Simulation summary

compound; method; remark; result
gas-phase reaction WF6(AsH3) → WF6 + AsH3; PBE0-D3(BJ); a ligand is only loosely held; "W-As distance to the leaving ligand in the reactant 4.603 Å; total Wiberg-Mayer bond order to the leaving ligand 0.00; Bader charge on the leaving ligand in the reactant 0.01 e; electronic dissociation energy to unrelaxed fragments 6 kJ/mol"
the gas-phase reaction WCl5(AsH3) → WCl5 + AsH3; PBE0-D3(BJ); -; "W-As distance to the leaving ligand in the reactant 2.687 Å; total Wiberg-Mayer bond order to the leaving ligand 0.46; relaxed force constant of the bond that breaks 87 N/m; Bader charge on the leaving ligand in the reactant 0.23 e; electronic dissociation energy to unrelaxed fragments 116 kJ/mol"